crystal, space group, case, functional, remark, result
MgSnAt4, No. 12, "two-dimensional crystal, 1-layer-thick film", HISS+SOC, -, EA 3.3 eV
aluminum germanide Al8Ge, No. 139, -, MS2, doubtful, DOS within ~0.4 eV of E_F 0.435 states/eV per atom